{"formula": "V(OH)3 + O⁺ + 2e⁻ channel in the electron ionization of gas-phase VO(OH)3", "xc": "PBE0-D3(BJ)//ωB97X-D3(BJ)", "remark": "not checked against measurements", "thermodynamic threshold (T = 0 K) [eV]": 19.64}